r2SCAN+rVV10 predicts that vacancy-ordered double perovskite K2PtBr6 [Fm-3m] has a computed smallest valence-to-conduction band gap at the same k-point of 1.383 eV. HSE06 gives BaTiO3 [Amm2] a computed smallest valence-to-conduction band gap at the same k-point of 3.933 eV. In experiments on BaTiO3 (tetragonal, P4mm), the smallest direct gap is 3.05 eV (single crystal, 298 K, from k^2 extrapolation, optical absorption edge). HSE06 gives orthorhombic Ag<sub>2</sub>O<sub>4</sub>S [Fddd] a computed smallest valence-to-conduction band gap at the same k-point of 3.214 eV. PBE predicts that tetragonal O<sub>6</sub>ScSr<sub>2</sub>Ta [P4/mmm] has a computed smallest valence-to-conduction band gap at the same k-point of 1.503 eV. PBE gives CaCu2O2 [I41/amd] (+1.5% shear strain between [110] and [001]) a computed smallest valence-to-conduction band gap at the same k-point of 1.515 eV. HSE06@PBE predicts that orthorhombic Al<sub>5</sub>InP<sub>6</sub> [Pmm2] (at the lattice parameters of InAl<sub>5</sub>As<sub>6</sub>) has a computed smallest valence-to-conduction band gap at the same k-point of 2.329 eV. r2SCAN+D3(BJ) predicts that zinc-blende GaN [F-43m] (uniaxial strain ∥ [001]: +1.5%) has a computed smallest valence-to-conduction band gap at the same k-point of 2.135 eV. In experiments on unstrained GaN (cubic, F-43m), the band gap is 3.3 eV. PBE0@PBE gives InGaSe2 [R3m] (+4.5% uniaxial strain along [1-100]) (remark: doubtful: a single step from semilocal orbitals may not be sound here) a computed smallest valence-to-conduction band gap at the same k-point of 1.010 eV.